Calculated properties

m-HfO2, oxygen–oxygen defect pair (O_i–O_i), charge -1, spin 1/2, about C1 symmetry, nucleus: Hf with 8 O at 2.05 to 2.33 Å, 2.16 Å from the atom with the most spin / DD-PBE0 on HSE06 geometries (remark: this charge is never the stable one) / local spin population from Voronoi analysis -0.013 electrons
vapor-phase ligand metathesis of SiH2I2 with SiH2Cl2 giving SiHClI2 and SiH3Cl / r²SCAN-D4//ωB97X-D3(BJ) (remark: not checked against measurements) / ΔH‡(298 K) relative to separated reactants on the singlet surface 159.5 kJ/mol
gallium arsenide GaAs, nickel incorporated on the gallium sublattice, M_tot = 2 μ_B at q = -1, M_tot = 1 μ_B at q = -2 / HISS (remark: such values missed their lab check) / structural relaxation energy of the q = -1 state from the atomic positions of the q = -2 state 0.14 eV / Huang–Rhys factor S for relaxation in charge state -1 from the geometry of charge state -2 8.6 / 1D effective phonon energy ħΩ, charge -1, -1/-2 CCD 16 meV / structural relaxation energy of the q = -2 state from the atomic positions of the q = -1 state 0.13 eV / Huang–Rhys factor S for relaxation in charge state -2 from the geometry of charge state -1 8.1 / 1D effective phonon energy ħΩ, charge -2, -1/-2 CCD 15 meV
bare Ru(0001), ordered monolayer of the phosphonic acid C8H19O3P (R-PO(OH)2 → RPO3H* + ½ H2, R = octyl), 3.97 molecules per nm², 1 per cell / rev-vdW-DF2 (remark: this kind of calculation missed its lab check; such tilts were far too large) / angle between the chain axis and the surface normal 46 °